gas-phase ion-pair formation e⁻ + GeMe3(dmp) → GeMe2(dmp)⁺ + CH3⁻ + e⁻, dmp: 3-dimethylaminopropyl
functional: B2GP-PLYP-D3(BJ)//ωB97X-D3(BJ)
remark: not checked against measurements
thermodynamic threshold energy at 0 K: 7.35 eV

gas-phase dissociative electron attachment e⁻ + La(OH)(OiPr)2 → La(OH)(OiPr)⁻ + OiPr
functional: B2GP-PLYP-D3(BJ)//ωB97X-D3(BJ)
remark: not checked against measurements
thermodynamic threshold energy at 0 K: 4.12 eV

gas-phase ion-pair formation e⁻ + Al(OH)(Me-amd)2 → Al(Me-amd)2⁺ + OH⁻ + e⁻, Me-amd: N,N'-dimethylacetamidinato
functional: PBE0-D3(BJ)//ωB97X-D3(BJ)
remark: not checked against measurements
thermodynamic threshold energy at 0 K: 7.51 eV

the gas-phase dissociative electron attachment e⁻ + TaF4(NCO) → TaF3(NCO) + F⁻
functional: CCSD(T)//ωB97X-D3(BJ)
remark: not checked against measurements
thermodynamic threshold energy at 0 K: 2.62 eV

the gas-phase dissociative ionization e⁻ + Cu(acac)(PMe3) → Cu(PMe3) + acac⁺ (rearranged) + 2 e⁻, acac: acetylacetonato
functional: B2GP-PLYP-D3(BJ)//ωB97X-D3(BJ)
remark: not checked against measurements
thermodynamic threshold energy at 0 K: 12.89 eV

gas-phase dissociative ionization e⁻ + MgCp(NEt2) → MgCp + NEt2⁺ (rearranged) + 2 e⁻
functional: ωB97M-V//ωB97X-D3(BJ)
remark: not checked against measurements
thermodynamic threshold energy at 0 K: 8.19 eV

the gas-phase ion-pair formation e⁻ + Fe(CO)(NO)2 → Fe(CO)(NO)⁺ + NO⁻ + e⁻
functional: CCSD(T)//ωB97X-D3(BJ)
remark: not checked against measurements; a ground state's spin is unsure
thermodynamic threshold energy at 0 K: 9.18 eV

the gas-phase ion-pair formation e⁻ + S(NHMe)(NEtMe) → S(NHMe)⁻ + NEtMe⁺ (rearranged) + e⁻
functional: r²SCAN-D4//ωB97X-D3(BJ)
remark: not checked against measurements
thermodynamic threshold energy at 0 K: 6.22 eV

the gas-phase dissociative ionization e⁻ + SiMe2(OEt)2 → SiMe2(OEt)⁺ + OEt + 2 e⁻
functional: CCSD(T)//ωB97X-D3(BJ)
remark: not checked against measurements; a structure keeps a stray imaginary mode
thermodynamic threshold energy at 0 K: 11.18 eV

gas-phase ion-pair formation e⁻ + BCl2(iPr-amd) → BCl2⁻ + iPr-amd⁺ (rearranged) + e⁻, iPr-amd: N,N'-diisopropylacetamidinato
functional: B2GP-PLYP-D3(BJ)//ωB97X-D3(BJ)
remark: not checked against measurements
thermodynamic threshold energy at 0 K: 9.64 eV

gas-phase dissociative electron attachment e⁻ + Sn(vinyl)3 → Sn(vinyl)2⁻ + C2H3
functional: CCSD(T)//ωB97X-D3(BJ)
remark: not checked against measurements
thermodynamic threshold energy at 0 K: 0.82 eV

gas-phase ion-pair formation e⁻ + Ru(CO)4(py) → Ru(CO)4⁻ + pyridine⁺ + e⁻, py: pyridine
functional: r²SCAN-D4//ωB97X-D3(BJ)
remark: not checked against measurements
thermodynamic threshold energy at 0 K: 7.84 eV